Relaxed structures from a DFT study of Mg on W's site at the 1/2⟨111⟩ 71° mixed dislocation in W (Im-3m)

They can include metastable forms and reference structures, such as a clean host or a free molecule. Learned potentials proposed many of the starting structures, and made any amorphous part.

The defect in the dipole's cell (MgW608), relaxed in PBEsol with the first 411 atoms held:
609
Lattice="37.532 0 -0.4553 1.2473 31.2353 0.4388 0 0 8.1959" pbc="T T T"
W 36.922 8.81 -0.157
W 25.342 1.913 -0.13
W 33.29 2.059 -0.055
W 29.279 4.149 -0.1
W 21.42 4.219 -0.142
W 37.208 4.397 -0.07
W 25.363 6.362 -0.116
W 33.159 6.452 -0.11
W 17.566 6.561 -0.118
W 29.231 8.595 -0.12
W 21.526 8.669 -0.101
W 17.797 11.057 -0.054
W 37.399 0.061 0.01
W 13.908 8.953 -0.039
W 6.756 9.249 0.12
W 10.371 11.446 0.058
W 6.653 13.708 0.131
W 2.994 11.273 0.212
W 22.564 31.059 0.244
W 3.523 6.744 0.343
W 30.574 30.956 0.372
W 3.838 2.419 0.469
W 34.691 28.949 0.456
W 7.911 0.322 0.568
W 7.907 4.784 0.565
W 15.943 0.062 0.672
W 20.04 2.066 0.737
W 11.978 2.424 0.666
W 35.546 11.012 0.735
W 27.98 1.911 0.811
W 24.043 4.155 0.781
W 31.907 4.207 0.823
W 16.131 4.413 0.751
W 27.957 6.356 0.797
W 20.171 6.474 0.792
W 35.771 6.537 0.798
W 12.288 6.76 0.789
W 24.091 8.611 0.802
W 31.803 8.641 0.783
W 16.423 8.842 0.838
W 20.313 10.959 0.836
W 35.968 2.169 0.872
W 12.826 11.303 0.92
W 16.62 13.393 0.892
W 16.709 17.959 0.935
W 9.076 9.259 1.008
W 9.16 13.718 0.997
W 12.926 15.843 0.955
W 9.161 18.182 1.005
W 5.337 20.39 1.029
W 12.977 20.359 0.983
W 1.452 22.523 1.033
W 16.852 22.491 0.982
W 9.16 22.655 1.008
W 13.052 24.835 1.013
W 5.264 24.85 1.003
W 1.271 26.945 0.972
W 17.036 26.93 1.043
W 9.16 27.111 1.008
W 5.193 29.272 0.968
W 13.122 29.267 1.047
W 5.451 11.428 1.072
W 1.678 13.475 1.123
W 5.385 15.907 1.051
W 1.591 18.018 1.079
W 21.138 28.942 1.104
W 1.912 8.925 1.174
W 25.244 30.956 1.188
W 2.36 4.516 1.311
W 6.277 6.861 1.318
W 33.258 31.059 1.315
W 2.561 0.18 1.399
W 6.558 2.53 1.437
W 37.383 29.07 1.386
W 10.575 0.283 1.526
W 14.682 2.297 1.61
W 10.719 4.663 1.593
W 22.698 1.971 1.667
W 30.627 1.967 1.747
W 26.66 4.128 1.707
W 18.784 4.309 1.671
W 34.549 4.293 1.742
W 22.768 6.404 1.702
W 30.556 6.389 1.712
W 14.949 6.658 1.708
W 26.66 8.584 1.707
W 18.968 8.748 1.732
W 34.368 8.715 1.682
W 11.452 9.096 1.848
W 15.3 11.17 1.795
W 15.421 15.735 1.838
W 7.911 11.514 1.931
W 11.654 13.638 1.864
W 7.902 15.95 1.929
W 11.69 18.141 1.892
W 15.507 20.279 1.878
W 7.886 20.421 1.924
W 4.017 22.598 1.932
W 11.729 22.629 1.912
W 15.649 24.765 1.923
W 7.863 24.883 1.917
W 3.912 27.032 1.891
W 11.777 27.084 1.933
W 7.839 29.327 1.903
W 4.376 9.074 2.019
W 4.16 13.613 1.998
W 4.102 18.114 1.963
W 15.78 29.173 1.978
W 19.877 31.177 2.043
W 0.517 11.131 2.072
W 27.909 30.916 2.146
W 0.861 6.637 2.158
W 35.952 31.177 2.249
W 5.245 0.282 2.342
W 1.129 2.289 2.257
W 5.096 4.655 2.27
W 9.261 2.533 2.429
W 13.256 0.18 2.469
W 17.369 2.176 2.541
W 9.531 6.867 2.54
W 25.342 1.913 2.602
W 29.279 4.149 2.632
W 21.42 4.219 2.59
W 13.451 4.529 2.555
W 25.363 6.362 2.616
W 33.159 6.452 2.622
W 17.566 6.561 2.614
W 29.231 8.595 2.612
W 21.526 8.669 2.631
W 36.922 8.81 2.575
W 37.399 0.061 2.742
W 33.29 2.059 2.677
W 37.208 4.397 2.662
W 13.908 8.953 2.693
W 17.797 11.057 2.678
W 14.137 13.515 2.74
W 10.371 11.446 2.79
W 10.42 15.925 2.807
W 14.206 18.062 2.78
W 6.628 18.173 2.849
W 10.435 20.409 2.82
W 6.588 22.644 2.835
W 14.294 22.57 2.815
W 2.66 24.786 2.824
W 10.456 24.877 2.831
W 6.541 27.09 2.815
W 2.529 29.18 2.769
W 10.478 29.326 2.844
W 6.756 9.249 2.852
W 2.994 11.273 2.944
W 6.653 13.708 2.863
W 2.88 15.809 2.904
W 2.798 20.323 2.869
W 14.401 27.02 2.856
W 18.451 29.062 2.905
W 22.564 31.059 2.976
W 3.523 6.744 3.075
W 30.574 30.956 3.104
W 3.838 2.419 3.201
W 34.69 28.949 3.188
W 7.911 0.322 3.3
W 7.907 4.784 3.297
W 15.943 0.062 3.404
W 11.978 2.424 3.398
W 27.98 1.911 3.543
W 20.04 2.066 3.469
W 24.043 4.155 3.513
W 16.131 4.413 3.483
W 27.957 6.356 3.529
W 20.171 6.474 3.524
W 35.771 6.537 3.53
W 12.288 6.76 3.521
W 24.091 8.611 3.534
W 31.803 8.641 3.515
W 35.546 11.012 3.467
W 35.968 2.169 3.604
W 31.907 4.207 3.555
W 16.423 8.842 3.57
W 20.313 10.959 3.568
W 16.62 13.393 3.624
W 9.076 9.259 3.741
W 12.826 11.303 3.652
W 9.16 13.718 3.729
W 12.926 15.843 3.687
W 16.709 17.959 3.667
W 9.161 18.182 3.737
W 12.977 20.359 3.715
W 16.852 22.491 3.714
W 9.16 22.655 3.74
W 13.052 24.835 3.745
W 5.264 24.85 3.735
W 1.271 26.945 3.704
W 9.16 27.111 3.74
W 5.193 29.272 3.7
W 5.451 11.428 3.804
W 5.385 15.907 3.783
W 1.591 18.018 3.811
W 5.337 20.39 3.761
W 1.452 22.523 3.765
W 17.036 26.93 3.775
W 21.138 28.942 3.835
W 13.122 29.267 3.779
W 1.912 8.925 3.906
W 1.678 13.475 3.855
W 25.244 30.956 3.92
W 2.36 4.516 4.043
W 6.277 6.861 4.05
W 33.258 31.059 4.047
W 2.561 0.18 4.131
W 37.383 29.07 4.118
W 6.558 2.53 4.169
W 10.576 0.283 4.258
W 14.682 2.297 4.342
W 10.719 4.663 4.325
W 22.698 1.971 4.399
W 26.66 4.128 4.439
W 18.784 4.309 4.403
W 22.768 6.404 4.434
W 30.556 6.389 4.444
W 14.949 6.658 4.44
W 26.66 8.584 4.439
W 34.368 8.715 4.414
W 30.627 1.967 4.479
W 34.549 4.293 4.474
W 18.968 8.748 4.464
W 15.3 11.17 4.526
W 11.452 9.096 4.58
W 11.655 13.638 4.596
W 15.421 15.735 4.57
W 11.69 18.141 4.624
W 15.507 20.279 4.61
W 11.729 22.629 4.644
W 7.863 24.883 4.649
W 3.912 27.032 4.623
W 7.839 29.327 4.635
W 7.911 11.514 4.663
W 4.16 13.613 4.73
W 7.902 15.95 4.661
W 4.102 18.114 4.695
W 7.886 20.421 4.656
W 4.017 22.598 4.664
W 15.649 24.765 4.655
W 11.777 27.084 4.665
W 15.78 29.173 4.71
W 4.376 9.074 4.751
W 0.517 11.131 4.804
W 19.877 31.177 4.775
W 0.861 6.637 4.89
W 27.908 30.916 4.878
W 1.129 2.289 4.989
W 5.096 4.655 5.002
W 35.952 31.177 4.981
W 5.245 0.282 5.074
W 13.256 0.18 5.201
W 9.261 2.533 5.161
W 25.342 1.913 5.334
W 17.369 2.176 5.273
W 21.42 4.219 5.322
W 13.451 4.529 5.287
W 25.363 6.362 5.348
W 17.566 6.561 5.346
W 9.53 6.866 5.272
W 29.231 8.595 5.344
W 36.922 8.81 5.307
W 33.29 2.059 5.409
W 29.279 4.149 5.364
W 37.207 4.397 5.394
W 33.159 6.452 5.354
W 21.526 8.669 5.363
W 13.908 8.953 5.425
W 17.797 11.057 5.41
W 37.399 0.061 5.474
W 10.371 11.446 5.522
W 14.137 13.515 5.472
W 10.42 15.925 5.539
W 14.206 18.062 5.511
W 14.294 22.57 5.547
W 6.541 27.09 5.547
W 2.529 29.18 5.501
W 6.756 9.249 5.584
W 6.653 13.708 5.595
W 2.88 15.809 5.636
W 6.628 18.173 5.581
W 2.798 20.323 5.601
W 10.435 20.409 5.552
W 6.588 22.644 5.567
W 2.66 24.786 5.556
W 10.456 24.877 5.563
W 14.401 27.02 5.588
W 18.451 29.062 5.637
W 10.478 29.326 5.576
W 2.994 11.273 5.676
W 22.564 31.059 5.708
W 3.523 6.744 5.807
W 30.574 30.956 5.836
W 3.838 2.419 5.933
W 34.69 28.949 5.92
W 7.911 0.322 6.032
W 7.907 4.784 6.029
W 15.943 0.062 6.136
W 11.978 2.424 6.13
W 20.04 2.066 6.201
W 24.043 4.155 6.245
W 16.131 4.413 6.215
W 31.803 8.641 6.246
W 35.546 11.012 6.199
W 27.98 1.911 6.275
W 35.968 2.169 6.336
W 31.907 4.207 6.287
W 27.957 6.356 6.261
W 20.171 6.474 6.256
W 35.771 6.537 6.262
W 12.288 6.76 6.253
W 24.091 8.611 6.266
W 16.423 8.842 6.302
W 20.313 10.959 6.3
W 12.826 11.303 6.384
W 16.62 13.393 6.356
W 12.926 15.843 6.419
W 16.709 17.959 6.399
W 12.977 20.359 6.447
W 16.852 22.491 6.446
W 1.271 26.945 6.436
W 5.193 29.272 6.432
W 9.076 9.26 6.472
W 5.451 11.428 6.536
W 9.16 13.718 6.46
W 5.385 15.907 6.515
W 1.591 18.018 6.543
W 9.161 18.182 6.469
W 5.337 20.39 6.493
W 1.452 22.523 6.497
W 9.16 22.655 6.472
W 13.052 24.835 6.477
W 5.264 24.85 6.467
W 17.036 26.93 6.507
W 9.16 27.111 6.472
W 13.122 29.267 6.511
W 1.912 8.925 6.638
W 1.678 13.475 6.587
W 21.138 28.942 6.567
W 25.244 30.956 6.652
W 2.36 4.516 6.775
W 6.277 6.861 6.782
W 33.258 31.059 6.779
W 2.561 0.18 6.863
W 6.558 2.53 6.901
W 37.383 29.07 6.85
W 10.575 0.283 6.99
W 22.698 1.971 7.132
W 14.682 2.297 7.074
W 18.784 4.309 7.135
W 10.719 4.663 7.057
W 34.368 8.715 7.146
W 30.627 1.967 7.211
W 26.66 4.128 7.171
W 34.549 4.293 7.206
W 22.768 6.404 7.166
W 30.556 6.389 7.176
W 14.949 6.658 7.172
W 26.66 8.584 7.171
W 18.968 8.748 7.196
W 11.452 9.096 7.312
W 15.3 11.17 7.259
W 11.654 13.638 7.328
W 15.421 15.735 7.302
W 15.507 20.279 7.342
W 7.911 11.514 7.395
W 7.902 15.95 7.393
W 4.102 18.114 7.427
W 11.69 18.141 7.356
W 7.886 20.421 7.388
W 4.017 22.598 7.396
W 11.729 22.629 7.376
W 15.649 24.765 7.387
W 7.863 24.883 7.381
W 3.912 27.032 7.355
W 11.777 27.084 7.397
W 15.78 29.173 7.442
W 7.839 29.327 7.367
W 4.376 9.074 7.483
W 0.517 11.131 7.536
W 4.16 13.613 7.462
W 19.877 31.177 7.507
W 0.861 6.637 7.622
W 27.909 30.916 7.61
W 1.129 2.289 7.721
W 5.096 4.655 7.734
W 35.952 31.177 7.713
W 5.245 0.282 7.806
W 13.256 0.18 7.933
W 9.261 2.532 7.893
W 17.369 2.176 8.005
W 13.451 4.529 8.019
W 9.531 6.866 8.004
W 14.137 13.515 8.204
W 14.206 18.062 8.244
W 2.529 29.18 8.234
W 10.42 15.925 8.271
W 6.628 18.173 8.313
W 2.798 20.323 8.333
W 10.435 20.409 8.284
W 6.588 22.644 8.299
W 14.294 22.57 8.279
W 2.66 24.786 8.288
W 10.456 24.877 8.295
W 14.401 27.02 8.32
W 6.541 27.09 8.279
W 10.478 29.326 8.308
W 2.88 15.809 8.368
W 18.451 29.062 8.369
W 33.022 10.915 -0.154
W 36.725 13.341 -0.214
W 25.385 10.83 -0.106
W 29.192 13.067 -0.135
W 21.614 13.177 -0.065
W 26.283 24.369 0.162
W 22.368 26.71 0.158
W 26.559 28.706 0.284
W 30.725 26.585 0.447
W 35.3 20.107 0.644
W 34.959 24.601 0.556
W 31.717 13.126 0.75
W 35.432 15.554 0.689
W 31.661 17.626 0.718
W 31.44 22.163 0.694
W 27.934 10.819 0.79
W 24.131 13.1 0.823
W 27.919 15.284 0.785
W 24.166 17.6 0.848
Mg 27.91 19.72 0.784
W 20.4 15.504 0.876
W 20.524 20.069 0.917
W 24.374 22.141 0.866
W 20.872 24.58 1.005
W 25.1 26.578 1.118
W 29.262 28.707 1.278
W 29.546 24.375 1.407
W 33.46 26.722 1.404
W 37.807 20.227 1.523
W 33.905 22.312 1.54
W 37.581 24.701 1.461
W 34.229 13.221 1.635
W 37.92 15.684 1.57
W 34.14 17.764 1.591
W 30.483 10.848 1.685
W 22.843 10.879 1.73
W 26.659 13.058 1.709
W 30.436 15.328 1.668
W 26.65 17.496 1.728
W 30.401 19.807 1.652
W 26.744 22.012 1.71
W 19.112 13.28 1.779
W 22.896 15.397 1.758
W 19.202 17.846 1.821
W 22.995 19.937 1.801
W 19.399 22.396 1.876
W 23.531 24.478 1.922
W 19.689 26.826 1.963
W 23.842 28.815 2.047
W 27.912 26.454 2.148
W 31.982 28.821 2.246
W 36.145 26.841 2.329
W 36.43 22.429 2.416
W 32.295 24.494 2.373
W 36.726 13.341 2.518
W 32.939 15.43 2.542
W 36.628 17.897 2.472
W 32.823 19.966 2.501
W 25.385 10.829 2.626
W 33.022 10.917 2.577
W 29.192 13.066 2.598
W 25.402 15.313 2.637
W 29.157 17.553 2.567
W 25.476 19.793 2.636
W 29.065 21.954 2.58
W 21.614 13.177 2.666
W 17.91 15.619 2.722
W 21.686 17.725 2.706
W 18.025 20.183 2.768
W 21.915 22.285 2.753
W 18.254 24.678 2.831
W 26.272 24.381 2.903
W 22.369 26.711 2.89
W 26.559 28.706 3.016
W 30.724 26.583 3.178
W 34.958 24.601 3.289
W 35.431 15.555 3.421
W 35.306 20.108 3.376
W 31.44 22.174 3.432
W 27.934 10.819 3.522
W 31.718 13.124 3.483
W 27.922 15.283 3.52
W 31.66 17.62 3.453
W 27.911 19.723 3.544
W 24.13 13.096 3.555
W 20.401 15.505 3.608
W 24.165 17.603 3.584
W 24.37 22.143 3.599
W 20.521 20.07 3.651
W 20.872 24.58 3.737
W 25.099 26.58 3.854
W 29.261 28.708 4.01
W 29.542 24.37 4.128
W 33.461 26.723 4.135
W 37.581 24.701 4.193
W 37.92 15.685 4.301
W 34.141 17.766 4.321
W 37.804 20.226 4.255
W 33.906 22.311 4.27
W 30.482 10.847 4.417
W 26.657 13.057 4.439
W 34.23 13.221 4.366
W 30.432 15.336 4.394
W 26.659 17.514 4.449
W 30.374 19.811 4.374
W 26.748 21.989 4.432
W 22.843 10.881 4.462
W 19.112 13.28 4.511
W 22.896 15.395 4.488
W 23.002 19.936 4.525
W 19.2 17.845 4.552
W 19.398 22.397 4.607
W 23.533 24.481 4.653
W 19.689 26.826 4.694
W 23.841 28.815 4.78
W 27.912 26.453 4.881
W 31.982 28.82 4.978
W 36.431 22.429 5.149
W 32.296 24.497 5.107
W 36.144 26.841 5.062
W 36.627 17.896 5.205
W 32.819 19.966 5.235
W 33.022 10.916 5.31
W 29.193 13.065 5.331
W 36.725 13.341 5.251
W 32.938 15.429 5.276
W 29.168 17.524 5.314
W 29.062 21.999 5.33
W 25.386 10.829 5.358
W 21.613 13.177 5.399
W 25.404 15.318 5.372
W 21.685 17.727 5.439
W 25.446 19.794 5.388
W 17.911 15.619 5.455
W 18.026 20.182 5.501
W 21.915 22.284 5.486
W 26.29 24.364 5.638
W 18.255 24.678 5.563
W 22.368 26.71 5.623
W 26.56 28.706 5.749
W 30.727 26.588 5.907
W 34.958 24.601 6.02
W 35.303 20.108 6.107
W 31.718 13.123 6.214
W 27.915 15.283 6.246
W 35.431 15.555 6.153
W 31.662 17.628 6.178
W 27.908 19.722 6.218
W 31.445 22.165 6.157
W 27.934 10.819 6.254
W 24.13 13.098 6.286
W 20.401 15.505 6.339
W 24.167 17.594 6.309
W 24.374 22.153 6.325
W 20.518 20.07 6.382
W 20.872 24.58 6.468
W 25.101 26.576 6.582
W 29.262 28.708 6.742
W 29.559 24.387 6.862
W 37.581 24.701 6.925
W 33.46 26.723 6.868
W 37.92 15.684 7.034
W 37.805 20.226 6.988
W 33.906 22.313 7.003
W 30.483 10.847 7.149
W 34.23 13.22 7.099
W 30.434 15.331 7.128
W 34.14 17.764 7.055
W 30.344 19.81 7.125
W 22.844 10.881 7.194
W 26.658 13.057 7.173
W 19.111 13.28 7.243
W 22.896 15.396 7.222
W 26.671 17.543 7.196
W 26.746 21.944 7.182
W 19.2 17.846 7.286
W 22.998 19.937 7.259
W 19.398 22.397 7.34
W 23.533 24.479 7.387
W 19.689 26.826 7.427
W 23.841 28.815 7.512
W 27.912 26.453 7.614
W 31.982 28.82 7.711
W 32.298 24.493 7.838
W 36.144 26.841 7.794
W 36.626 17.897 7.937
W 36.429 22.428 7.88
W 32.938 15.431 8.006
W 29.178 17.504 8.036
W 32.826 19.966 7.959
W 25.4 15.31 8.098
W 25.419 19.79 8.109
W 29.066 22.021 8.052
W 17.911 15.619 8.186
W 21.686 17.725 8.169
W 18.023 20.183 8.233
W 21.916 22.285 8.217
W 18.255 24.678 8.295
